According to LC-ωPBE, tetragonal Cu$_{2}$GaBS$_{4}$ (space group No. 82) (+3% uniaxial strain along [100]) has a computed band gap of 7.72 eV.
According to LDA, trigonal InB$_{3}$AsSb$_{3}$ (space group No. 156) has a computed band gap of 0.00 eV.
According to HISS, RuCuBi2O6 (space group R3) (at 4 GPa) (remark: not the ground state; doubtful) has a computed band gap of 1.54 eV.
At the GW (G0W0@HSE06) level, triclinic SrScF$_{5}$ (space group No. 2) (on the lattice of SrAuF5) shows a computed band gap of 8.81 eV.
At the BEEF-vdW level, orthorhombic CuGaSn (space group No. 69) shows a computed band gap of 0.00 eV.
At the MS1 level, In4GeSb2Se (space group I-42m) (on the lattice of In4GeSb2Te) shows a computed band gap of 0.00 eV.
According to r2SCAN, tetragonal CrSnGe (space group No. 107) (remark: doubtful: the gap is so narrow that the bands may be crossed or inverted) has a computed band gap of 0.04 eV.
At the r2SCAN level, cubic ZnTiIrGa (space group No. 216) (on the lattice of MgTiIrGa) shows a computed band gap of 0.36 eV.